{"compound": "Ni2Cu13", "space_group": "#2", "method": "PET-OMat-S (machine-learned potential)", "bulk modulus [GPa]": 152}
{"compound": "RuRh7Pt4", "space_group": "#164", "method": "HISS", "bulk modulus [GPa]": 296}
{"compound": "Sc2IrPt", "space_group": "P4/mmm", "method": "DFT (PBEsol)", "bulk modulus [GPa]": 166}
{"compound": "Cd5ZnS5Te", "space_group": "#8", "method": "DFT (PBEsol)", "bulk modulus [GPa]": 58}